TlPO4 in Cmcm, (112) surface
functional: r2SCAN+rVV10
surface energy per unit area: 0.87 J m⁻²

forsterite (Mg2SiO4) in Pnma, (121) surface
functional: r²SCAN
surface energy per unit area: 1.53 J m⁻²

ordered Mg0.75Cd0.25Fe2 in R3m, No. 160, (10-14) face
functional: r²SCAN
surface energy per unit area: 1.63 J m⁻²

HfTaAlC in P63mc, (0001) surface
functional: r²SCAN
surface energy per unit area: 2.31 J m⁻²

Sc5SbTe5 in C2/m, (20-1) surface
functional: r²SCAN
surface energy per unit area: 0.45 J m⁻²

Zr6MnZn5 in P4/mmm, (001) surface
functional: r²SCAN
surface energy per unit area: 1.67 J m⁻²

Ga1 Mn3 V2 in P-3m1, No. 164, (01-11) face
functional: r²SCAN
surface energy per unit area: 1.89 J m⁻²

ordered InAs0.25P0.75 in Amm2, No. 38, (0 1 0) face
functional: r2SCAN+rVV10
surface energy per unit area: 0.80 J m⁻²

B2 Fe1 Nb2 in P4/mbm, No. 127, (2 0 1) face
functional: r²SCAN
surface energy per unit area: 3.01 J m⁻²

Al3 Co1 Cu1 in P3m1, No. 156, (20-21) face, NM calculation
functional: r²SCAN
surface energy per unit area: 1.84 J m⁻²

Fe1 O6 Sb1 Zr1 in P2_1/c, No. 14, (1 3 1) face
functional: r²SCAN
surface energy per unit area: 1.31 J m⁻²

Bi1 Sc2 Se1 in P6_3/mmc, No. 194, (10-10) face
functional: r2SCAN+rVV10
surface energy per unit area: 0.91 J m⁻²

Cu2 Mg1 Sn1 Te4 in I-42m, No. 121, (1 1 0) face
functional: r²SCAN
remark: may be polar
surface energy per unit area: 0.41 J m⁻²

Al4 Gd3 O12 Sm1 in Pm, No. 6, (1 2 1) face
functional: r²SCAN
surface energy per unit area: 1.62 J m⁻²

Hf3 O12 Sn4 Ti1 in Pm, No. 6, (1 1 0) face
functional: r²SCAN
remark: perhaps lowered by a distortion
surface energy per unit area: 0.88 J m⁻²

chalcopyrite MgGeAs2, (1 1 6) face
functional: r2SCAN+rVV10
surface energy per unit area: 0.85 J m⁻²

Cd4 P3 Rb1 in P4/mmm, No. 123, (0 0 1) face
functional: r2SCAN+rVV10
surface energy per unit area: 0.34 J m⁻²

Al4 Co2 Mn1 in P4/mmm, No. 123, (1 0 1) face
functional: r²SCAN
surface energy per unit area: 1.94 J m⁻²

Gd4 Na1 S5 in Immm, No. 71, (1 0 5) face
functional: r²SCAN
surface energy per unit area: 0.64 J m⁻²

S3 Sb1 Te1 in P2_1/m, No. 11, (3 1 -1) face
functional: r2SCAN+rVV10
remark: perhaps lowered by a distortion
surface energy per unit area: 0.10 J m⁻²

Au1 Ga1 S3 Zn1 in P1, No. 1, (0 0 1) face
functional: r2SCAN+rVV10
surface energy per unit area: 0.46 J m⁻²

Y3Se2S in Immm, (105) surface
functional: r2SCAN+rVV10
surface energy per unit area: 0.89 J m⁻²

Al1 O4 P1 in I-4, No. 82, (1 0 0) face
functional: r²SCAN
surface energy per unit area: 1.19 J m⁻²

Al1 B2 Lu1 O6 in R-3, No. 148, (10-14) face
functional: r²SCAN
surface energy per unit area: 0.97 J m⁻²